Task: estimate the r2SCAN+U result for Zr₇Ti₂O₉ [P-62m].
Answer: shear modulus 124 GPa and Young's modulus 306 GPa